Computed values

Ca3Zn3BiSb2H3 (#146) was studied in r2SCAN meta-GGA, where its density equals 5.345 g/cm³, its mean distance to the nearest neighbour equals 2.120 Å, its lattice constant a equals 7.554 Å, its lattice constant c equals 14.56 Å, its mean distance from Sb to its 3 nearest neighbours equals 2.617 Å and its mean distance from Bi to its 3 nearest neighbours equals 2.694 Å.
Hf2GaN (#166) was studied in r2SCAN meta-GGA, where its density equals 11.91 g/cm³, its mean distance to the nearest neighbour equals 2.398 Å, its lattice constant a equals 3.203 Å, its lattice constant c equals 20.75 Å and its mean distance from the Hf site to its 3 nearest neighbours equals 2.241 Å.
Sr2PtSe (#123) was studied in r2SCAN meta-GGA (remark: doubtful: two programs disagree under PBEsol), where its density equals 6.223 g/cm³.
Within r2SCAN meta-GGA, AgPt (#129) is found to have a density of 15.56 g/cm³, a mean distance to the nearest neighbour of 2.795 Å, a lattice constant a of 2.797 Å, a lattice constant c of 8.266 Å and a mean distance from the Ag site to its 12 nearest neighbours of 2.860 Å.
Within DFT (PBEsol), ScBiSe (#139) is found to have a density of 7.597 g/cm³, a mean distance to the nearest neighbour of 2.745 Å, a lattice constant a of 4.143 Å, a lattice constant c of 16.95 Å and a mean distance from the Bi site to its 4 nearest neighbours of 2.930 Å.
Within r2SCAN meta-GGA, Al2Se3 (Imm2) is found to have a density of 3.810 g/cm³, a mean distance to the nearest neighbour of 2.363 Å, a lattice constant a of 3.853 Å, a lattice constant b of 11.66 Å, a lattice constant c of 5.645 Å and a mean distance from the Se site to its first shell of neighbours of 2.407 Å. As measured, Al2Se3 (α) has a density of 3.91 g/cm³.
Within r2SCAN meta-GGA, Ba3Sr3O2Se4 (C2) is found to have a density of 4.947 g/cm³, a mean distance to the nearest neighbour of 2.918 Å, a lattice constant a of 7.499 Å, a lattice constant b of 13.07 Å, a lattice constant c of 7.490 Å and a β of the conventional cell of 110.8 °.
Au3Zn (I4/mmm) was studied in r2SCAN meta-GGA, where its density equals 16.33 g/cm³, its mean distance to the nearest neighbour equals 2.838 Å, its lattice constant a equals 4.013 Å, its lattice constant c equals 8.287 Å and its mean distance from the Au site to its 12 nearest neighbours equals 2.869 Å.
orthorhombic LaGaO3 (#62) was studied in DFT (PBEsol), where its density equals 7.258 g/cm³, its mean distance to the nearest neighbour equals 2.063 Å, its lattice constant a equals 5.498 Å, its lattice constant b equals 7.766 Å, its lattice constant c equals 5.500 Å and its mean distance from La to its 6 nearest neighbours equals 2.509 Å. As measured, LaGaO3 (Pnma) has a density of 7.208 g/cm³ (perovskite, from unit-cell volume) and a = 3.875 Å (perovskite, on the paper's own axes).
Sc3MoRu2 (#123) was studied in r2SCAN meta-GGA, where its density equals 7.016 g/cm³, its mean distance to the nearest neighbour equals 2.763 Å, its lattice constant a equals 3.163 Å, its lattice constant c equals 10.24 Å and its mean distance from the Sc site to its 8 nearest neighbours equals 2.817 Å.
Within r2SCAN meta-GGA, Ta2VN3 (P63/mmc) is found to have a density of 12.49 g/cm³, a mean distance to the nearest neighbour of 2.159 Å, a lattice constant a of 2.868 Å, a lattice constant c of 16.98 Å and a mean distance from the V site to its 6 nearest neighbours of 2.102 Å.
NaInPbO4 (#82) was studied in r2SCAN meta-GGA, where its density equals 5.146 g/cm³, its mean distance to the nearest neighbour equals 2.093 Å, its lattice constant a equals 5.427 Å and its mean distance from the Pb site to its 4 nearest neighbours equals 2.071 Å.
In2Ge2ScGaS6 (#5) was studied in r2SCAN meta-GGA, where its density equals 4.309 g/cm³ and its mean distance from the S site to its 6 nearest neighbours equals 2.824 Å.
CaPb4S5 (Immm) was studied in r2SCAN meta-GGA, where its density equals 6.565 g/cm³, its mean distance to the nearest neighbour equals 2.927 Å, its lattice constant a equals 4.179 Å, its lattice constant b equals 5.928 Å, its lattice constant c equals 21.02 Å and its mean distance from the Ca site to its 6 nearest neighbours equals 2.900 Å.
Within r2SCAN meta-GGA, Ti2GaSb3 (#115) is found to have a density of 7.242 g/cm³, a mean distance to the nearest neighbour of 2.825 Å, a lattice constant a of 3.818 Å, a lattice constant c of 8.347 Å and a mean distance from the Ga site to its 8 nearest neighbours of 2.790 Å.
Within r2SCAN meta-GGA, Pb4Ge3Sn (#8) is found to have a density of 7.811 g/cm³, a mean distance to the nearest neighbour of 2.784 Å, a lattice constant a of 17.60 Å, a lattice constant b of 3.228 Å, a lattice constant c of 8.727 Å and a β of the conventional cell of 91.77 °.
Ca2Cu2In (#71) was studied in r2SCAN meta-GGA, where its density equals 4.801 g/cm³, its mean distance to the nearest neighbour equals 2.766 Å, its lattice constant a equals 4.367 Å, its lattice constant b equals 5.714 Å, its lattice constant c equals 8.928 Å and its mean distance from the Cu site to its 3 nearest neighbours equals 2.636 Å.
Within HSE06 hybrid DFT, RbZnAuS2 (Cmme) is found to have a density of 5.268 g/cm³, a mean distance to the nearest neighbour of 2.568 Å, a lattice constant a of 6.168 Å, a lattice constant b of 13.29 Å, a lattice constant c of 6.338 Å and a mean distance from the Zn site to its 4 nearest neighbours of 2.387 Å.
PdB4 (#166) was studied in r2SCAN meta-GGA, where its density equals 6.044 g/cm³, its mean distance to the nearest neighbour equals 1.777 Å, its lattice constant a equals 2.914 Å, its lattice constant c equals 16.78 Å and its mean distance from the Pd site to its 8 nearest neighbours equals 2.307 Å.
Within DFT (PBEsol), HgGa7 (#225) is found to have a density of 7.740 g/cm³, a mean distance to the nearest neighbour of 2.967 Å, a lattice constant a of 8.392 Å and a mean distance from the Hg site to its 12 nearest neighbours of 2.967 Å.
Within r2SCAN meta-GGA, full-Heusler Ba2AuSb ((001)-plane biaxial strain: +1.5%) is found to have a density of 6.824 g/cm³, a mean distance to the nearest neighbour of 3.606 Å, a shortest distance from Ba to its first shell of neighbours of 3.606 Å, a longest distance from Ba to its first shell of neighbours of 3.606 Å and a strain normal to the (001) plane of -0.720 %.
Within r2SCAN meta-GGA, ZnReO3 (#148) is found to have a density of 9.656 g/cm³, a mean distance to the nearest neighbour of 1.969 Å, a lattice constant a of 4.748 Å, a lattice constant c of 15.83 Å and a mean distance from the Re site to its 6 nearest neighbours of 2.030 Å.
Within DFT (PBEsol), Mg3CdHg2S6 (#12) is found to have a density of 4.517 g/cm³, a mean distance to the nearest neighbour of 2.376 Å, a lattice constant a of 6.815 Å, a lattice constant b of 11.80 Å, a lattice constant c of 7.471 Å and a β of the conventional cell of 107.7 °.
Within r2SCAN meta-GGA, W3Pt6Co2Cu (Cmmm) is found to have a density of 18.22 g/cm³, a mean distance to the nearest neighbour of 2.703 Å, a lattice constant a of 3.898 Å, a lattice constant b of 11.68 Å, a lattice constant c of 7.617 Å and a mean distance from Cu to its 12 nearest neighbours of 2.720 Å.
Within r2SCAN meta-GGA, CuInSiGeO6 (#146) is found to have a density of 6.626 g/cm³, a mean distance to the nearest neighbour of 1.869 Å, a lattice constant a of 5.062 Å, a lattice constant c of 12.71 Å, a mean distance from Ge to its 6 nearest neighbours of 1.924 Å and a mean distance from Si to its 6 nearest neighbours of 1.814 Å.
Sr4GeSeI2 (#10) was studied in r2SCAN meta-GGA, where its density equals 4.271 g/cm³, its mean distance to the nearest neighbour equals 3.182 Å, its lattice constant a equals 8.002 Å, its lattice constant b equals 4.654 Å, its lattice constant c equals 8.338 Å and its β of the conventional cell equals 108.8 °.
Within HSE06 hybrid DFT, CsNaS (#131) is found to have a density of 2.830 g/cm³, a mean distance to the nearest neighbour of 3.296 Å, a lattice constant a of 5.397 Å, a lattice constant c of 7.572 Å and a mean distance from the Na site to its 4 nearest neighbours of 3.296 Å.
Within r2SCAN meta-GGA, LaAl3 (Pm-3m) is found to have a density of 4.168 g/cm³, a mean distance to the nearest neighbour of 3.140 Å, a lattice constant a of 4.441 Å and a mean distance from the Al site to its 12 nearest neighbours of 3.140 Å. As measured, LaAl3 (P63/mmc) has a density of 4.12 g/cm³ (X-ray density).
Within r2SCAN meta-GGA, AlScN2 (#12) is found to have a density of 4.173 g/cm³, a mean distance to the nearest neighbour of 2.106 Å, a lattice constant a of 15.76 Å, a lattice constant b of 3.033 Å, a lattice constant c of 5.287 Å and a β of the conventional cell of 109.2 °.
Cu2HgPbS4 (#121) was studied in r2SCAN meta-GGA, where its density equals 6.200 g/cm³, its mean distance to the nearest neighbour equals 2.371 Å, its lattice constant a equals 5.628 Å, its lattice constant c equals 11.21 Å and its mean distance from the Pb site to its 4 nearest neighbours equals 2.605 Å.
Within r2SCAN meta-GGA, CaRu2GeP (#107) is found to have a density of 6.779 g/cm³, a mean distance to the nearest neighbour of 2.507 Å, a lattice constant a of 4.139 Å, a lattice constant c of 9.887 Å and a mean distance from the Ca site to its 22 nearest neighbours of 3.422 Å.
Within HSE06 hybrid DFT, Be2Sn2P3Sb (C2) is found to have a density of 4.537 g/cm³, a mean distance to the nearest neighbour of 2.305 Å, a lattice constant a of 12.40 Å, a lattice constant b of 5.567 Å, a lattice constant c of 5.553 Å and a β of the conventional cell of 116.2 °.